HfZrSe2H4 [Pm] was studied in WC, where its energy relative to the composition-weighted average of HfSeH2 and ZrSeH2 in their R3m forms equals -0.383 meV/atom.